β-Si3N4, substitutional Na impurity at the Si site; DD-RSH-CAM; zero phonon line (electron capture at charge -2) 3.96 eV; relaxation energy (electron capture at charge -2) 1.51 eV; emission peak if radiative (electron capture at charge -2) 2.45 eV; emission width at 300 K (electron capture at charge -2) 0.85 eV
HfZrO4 (space group P21), substitutional S impurity at the O site, chemically ordered alloy, host site 2a with 2 Zr/1 Hf/1 O coordination, d_avg = 2.21 Å; DD-RSH-CAM (remark: a charge may not be stable); zero phonon line (hole capture at charge -1) 6.04 eV; relaxation energy (hole capture at charge -1) 0.70 eV; mean phonon energy (hole capture at charge -1) 70 meV; lower bound on the Huang Rhys factor (hole capture at charge -1) 9.9; classical barrier to nonradiative capture (hole capture at charge -1) 10.26 eV; emission peak if radiative (hole capture at charge -1) 5.34 eV
sinoite (Si2ON2), substitutional vanadium impurity at the Si site; r²SCAN with HSE06 band edges (remark: this method missed its lab check on levels); zero phonon line (hole capture at charge -1) 3.64 eV; relaxation energy (hole capture at charge -1) 0.86 eV; mean phonon energy (hole capture at charge -1) 105 meV; lower bound on the Huang Rhys factor (hole capture at charge -1) 8.2; classical barrier to nonradiative capture (hole capture at charge -1) 2.23 eV; emission width at 300 K (hole capture at charge -1) 0.72 eV
β-SiC, substitutional Ba impurity at the C site; HSE; zero phonon line (electron capture at charge +3) 1.14 eV; relaxation energy (electron capture at charge +3) 0.19 eV; mean phonon energy (electron capture at charge +3) 81 meV; lower bound on the Huang Rhys factor (electron capture at charge +3) 2.3; classical barrier to nonradiative capture (electron capture at charge +3) 1.19 eV; emission peak if radiative (electron capture at charge +3) 0.95 eV
rhombohedral Bi2Te3, substitutional C impurity at the Te site, site 6c, coordination 3 Bi + 2 Te, d_mean = 3.36 Å; DD-RSH-CAM (remark: may be too deep; this method missed its lab check on levels); zero phonon line (electron capture at charge -1) 0.41 eV; relaxation energy (electron capture at charge -1) 0.34 eV; mean phonon energy (electron capture at charge -1) 13 meV; lower bound on the Huang Rhys factor (electron capture at charge -1) 26.3; classical barrier to nonradiative capture (electron capture at charge -1) 0.00 eV
InAl7N8 (space group Cm), substitutional Ca impurity at the In site, ordered alloy; r²SCAN with HSE06 band edges + a polaron self-interaction correction (remark: this method missed its lab check on levels); zero phonon line (electron capture at charge 0) 3.01 eV; relaxation energy (electron capture at charge 0) 0.70 eV; mean phonon energy (electron capture at charge 0) 71 meV; lower bound on the Huang Rhys factor (electron capture at charge 0) 9.8; classical barrier to nonradiative capture (electron capture at charge 0) 1.93 eV; emission width at 300 K (electron capture at charge 0) 0.56 eV
rutile TiO2 (space group P42/mnm), interstitial B; HSE (remark: a lower state may be missing; this method missed its lab check on levels); zero phonon line (hole capture at charge +2) 3.18 eV; relaxation energy (hole capture at charge +2) 0.99 eV; mean phonon energy (hole capture at charge +2) 83 meV; lower bound on the Huang Rhys factor (hole capture at charge +2) 11.9; classical barrier to nonradiative capture (hole capture at charge +2) 1.21 eV; emission peak if radiative (hole capture at charge +2) 2.19 eV
zinc-blende GeSi (space group F-43m), Er on Ge's site; r²SCAN with HSE06 band edges (remark: not converged with the cell's size; a charge may not be stable; this method missed its lab check on levels); zero phonon line (electron capture at charge 0) 0.76 eV; relaxation energy (electron capture at charge 0) 0.20 eV; mean phonon energy (electron capture at charge 0) 22 meV; lower bound on the Huang Rhys factor (electron capture at charge 0) 9.3; classical barrier to nonradiative capture (electron capture at charge 0) 0.39 eV; emission width at 300 K (electron capture at charge 0) 0.25 eV
GaAl7N8 (space group Cm), Mo interstitial, ordered alloy; r²SCAN with HSE06 band edges (remark: a lower state may be missing; an unsure finite-size correction); zero phonon line (hole capture at charge +1) 2.75 eV; relaxation energy (hole capture at charge +1) 0.64 eV; mean phonon energy (hole capture at charge +1) 85 meV; lower bound on the Huang Rhys factor (hole capture at charge +1) 7.5; classical barrier to nonradiative capture (hole capture at charge +1) 1.75 eV; emission width at 300 K (hole capture at charge +1) 0.57 eV
zinc-blende GaP (space group F-43m), substitutional Cr impurity at the Ga site; r²SCAN with HSE06 band edges (remark: this method missed its lab check on levels); zero phonon line (hole capture at charge -1) 1.21 eV; relaxation energy (hole capture at charge -1) 0.14 eV; mean phonon energy (hole capture at charge -1) 30 meV; lower bound on the Huang Rhys factor (hole capture at charge -1) 4.7; classical barrier to nonradiative capture (hole capture at charge -1) 2.01 eV; emission width at 300 K (hole capture at charge -1) 0.21 eV
ZnInGaO4 (space group R3m), substitutional Ag impurity at the Zn site; r²SCAN with HSE06 band edges (remark: this method missed its lab check on levels); zero phonon line (electron capture at charge +1) 1.70 eV; relaxation energy (electron capture at charge +1) 0.78 eV; mean phonon energy (electron capture at charge +1) 63 meV; lower bound on the Huang Rhys factor (electron capture at charge +1) 12.2; classical barrier to nonradiative capture (electron capture at charge +1) 0.28 eV; emission width at 300 K (electron capture at charge +1) 0.57 eV
BN (space group F-43m), Mo interstitial; DD-RSH-CAM (remark: a lower state may be missing; not converged with the cell's size; this method missed its lab check on levels); zero phonon line (electron capture at charge +1) 3.82 eV; relaxation energy (electron capture at charge +1) 0.51 eV; mean phonon energy (electron capture at charge +1) 139 meV; lower bound on the Huang Rhys factor (electron capture at charge +1) 3.7; classical barrier to nonradiative capture (electron capture at charge +1) 5.34 eV; emission peak if radiative (electron capture at charge +1) 3.31 eV